DFT results

r2SCAN predicts that HfZrTi2Si4 (space group Pmmm) (at 5 GPa) has a N(E) within ~0.2 eV of EF of 0.499 states/eV per atom.
r2SCAN gives cubic trivanadium silicide (at a pressure of 12 GPa) a N(E) within ~0.2 eV of EF of 1.407 states/eV per atom.
PBE gives tetragonal Na2Hg (space group I4/mcm, tetragonal) (remark: doubtful) a N(E) within ~0.2 eV of EF of 0.432 states/eV per atom.
PBE predicts that tetragonal LuPrSn6 (space group P4/mmm, tetragonal) (under biaxial strain of +0.8% in the (001) plane) has a N(E) within ~0.2 eV of EF of 0.938 states/eV per atom, a spin polarization near the Fermi level of 44.91 %, a largest single-site spin moment (m_max) of 2.105 Bohr magnetons, a ΔE vs. the undeformed cell of 0.292 meV/atom and a mean in-plane stress σ∥ (positive = tensile) of 0.401 GPa.
r2SCAN predicts that tetragonal SrLaCuO4 (space group I4mm, tetragonal) ((001) biaxial strain, ε∥ = +3%, ε⊥ = 0) has a N(E) within ~0.2 eV of EF of 0.247 states/eV per atom and a mean in-plane stress σ∥ (positive = tensile) of 8.046 GPa.
PBE predicts that orthorhombic ordered Zr0.5Ti0.5Si (space group Pmn21, orthorhombic) (under biaxial strain of -4.5% in the (001) plane) has a N(E) within ~0.2 eV of EF of 0.336 states/eV per atom, a ΔE vs. the undeformed cell of 72.44 meV/atom and a mean in-plane stress σ∥ (positive = tensile) of -16.70 GPa.
PW91 predicts that Ba2N (space group R-3m) (at 0.5 GPa) has a N(E) within ~0.2 eV of EF of 0.637 states/eV per atom and a mean Fermi speed of 2.792 10⁵ m/s.
PBEsol gives orthorhombic AlPN2 (space group Pmma, orthorhombic) a N(E) within ~0.2 eV of EF of 0.254 states/eV per atom.
r2SCAN predicts that RbWN2F (space group P4/mmm) has a N(E) within ~0.2 eV of EF of 0.322 states/eV per atom.
revPBE predicts that Pt3IrAl4 (space group R3) has a N(E) within ~0.2 eV of EF of 0.450 states/eV per atom.
PBEsol gives orthorhombic Cr3Fe3Sn2 (space group Amm2, orthorhombic) a N(E) within ~0.2 eV of EF of 0.847 states/eV per atom, a spin polarization near the Fermi level of 11.09 % and a largest single-site spin moment (m_max) of 2.072 Bohr magnetons.
r2SCAN predicts that Ge2C3 (space group R-3m) has a N(E) within ~0.2 eV of EF of 0.151 states/eV per atom.
r2SCAN gives tetragonal Na3In (space group I4/mmm, tetragonal) (at a pressure of 2 GPa) a N(E) within ~0.2 eV of EF of 0.479 states/eV per atom and a mean Fermi speed of 6.274 10⁵ m/s.
LDA (VWN) gives cubic HfSb (space group Pm-3m, cubic) a N(E) within ~0.2 eV of EF of 1.030 states/eV per atom and a mean Fermi speed of 4.554 10⁵ m/s.
r2SCAN gives trigonal AlB3N3P (space group P3m1, trigonal) a N(E) within ~0.2 eV of EF of 0.089 states/eV per atom.
PBE gives trigonal Ga2S2Se (space group P-3m1, trigonal) (at a pressure of 0.5 GPa) a N(E) within ~0.2 eV of EF of 0.452 states/eV per atom.
r2SCAN gives hcp thallium metal a N(E) within ~0.2 eV of EF of 0.409 states/eV per atom.
PBE predicts that trigonal Mo4BCP2 (space group P-3m1, trigonal) has a N(E) within ~0.2 eV of EF of 0.686 states/eV per atom.
AM05 gives L11 PtPd (space group R-3m) a N(E) within ~0.2 eV of EF of 1.961 states/eV per atom and a mean Fermi speed of 3.303 10⁵ m/s.
r2SCAN+rVV10 gives FeSe (space group P4/nmm) (remark: not the ground state; doubtful) a N(E) within ~0.2 eV of EF of 0.692 states/eV per atom and a mean Fermi speed of 2.566 10⁵ m/s.
LDA gives FeMnB8 (space group P2/m) a N(E) within ~0.2 eV of EF of 0.213 states/eV per atom, a spin polarization near the Fermi level of -5.95 % and a largest single-site spin moment (m_max) of 0.479 Bohr magnetons.
PBEsol gives rhombohedral elemental silver (space group R-3m, rhombohedral) (uniaxially strained by -3% along [1-100]) a N(E) within ~0.2 eV of EF of 0.274 states/eV per atom, a mean Fermi speed of 13.24 10⁵ m/s and an applied uniaxial stress (σ > 0 for tension) of -3.185 GPa.
r2SCAN gives trigonal PtNiAl3 (space group P3m1, trigonal) (uniaxially strained by +1.6% along [1-100]) a N(E) within ~0.2 eV of EF of 0.198 states/eV per atom.
revPBE gives hexagonal RhAl3 (space group P-6m2, hexagonal) a N(E) within ~0.2 eV of EF of 0.485 states/eV per atom and a mean Fermi speed of 5.293 10⁵ m/s.